Simulation summary

Compound  Space group  Method  Calculated density [g/cc]  Energy above the lowest-energy combination of other phases [meV atom⁻¹]  E$_{coh}$ per atom [eV/atom]  measured
Tl$_{2}$WO$_{4}$  P$\bar{3}$m1, trigonal  r²SCAN+rVV10  8.11  12  5.25  Tl2WO4 (hexagonal): density = 7.854 g/cm³